First-principles data

HSE06 run on monoclinic ZrO2 (P21/c), interstitial F next to interstitial H, charge -1, spin 1/2, about C1 symmetry, nucleus: Zr with 7 O at 2.05 to 2.28 Å, 5.74 Å from the atom with the most spin (remark: hardly checked against measurements for such a metal; this charge is never the stable one; much of the isotropic part may be the PAW potential's error; the isotropic part is numerically unsure by about 3 MHz; the orbital term is left out, and may be large; the isotropic part lacks core polarization) finished: isotropic component of the ⁹¹Zr hyperfine tensor = -5.87 MHz